Crystal; Symmetry; System; Functional; Remark; Result
Ta4NbV3C8; Pmm2; -; DFT-r2SCAN; -; "lattice constant a 3.094 Å; lattice constant b 8.726 Å; lattice constant c 6.170 Å"
Hf3ZrC2S2; P3m1, trigonal; substitutional tin impurity at the zirconium site, substitution level 1/4; v2-sregTM; -; density of states within about 0.4 eV of the Fermi level 0.241 states/eV per atom
LaRhGe; P63/mmc, hexagonal; -; DFT-PBEsol; -; energy of formation -0.86 eV/atom
Hf2TiSnS8; P2/m, monoclinic; -; r²SCAN+D3(BJ); -; calculated band gap 0.62 eV
Y5InAl2; Fmmm, orthorhombic; neutral aluminum antisite on the yttrium site (4-fold site), 32-atom cell, chemical potentials of the pure elements; vdW-DF3-opt1; doubtful: it includes the strain energy of another functional's geometry; defect formation energy 0.00 eV
Pt3Bi4Te2; P31m, trigonal; (10-10)-oriented surface, 12.2 Å thick film; DFT-HSE06; -; density of states within about 0.2 eV of the Fermi level 0.403 states/eV per atom
ZrVO4; C2/m, monoclinic; -; r²SCAN+D3(BJ); doubtful; calculated widest gap near the Fermi level 1.776 eV
Fe4PtNi3; P4/mmm, tetragonal; substitutional zinc impurity at the nickel site (site 1 of 3), substitution level 1/12; DFT-r2SCAN; -; "density of states within about 0.4 eV of the Fermi level 0.622 states/eV per atom; spin polarisation near the Fermi level -55.41 %; net spin moment of the cell 55.66 μB; largest spin moment on one atom 3.035 μB"